Simulation summary

[r²SCAN] LaFe2Al8 (Pbam, #55) (remark: metallic, and in good metals electrons carry most of the heat): B/G ratio = 1.26, longitudinal wave speed cL = 6.84 km s⁻¹, transverse speed of sound = 4.24 km s⁻¹, vm = 4.68 km s⁻¹, Debye temperature = 546 K, amorphous limit of the lattice thermal conductivity = 1.3 W/m·K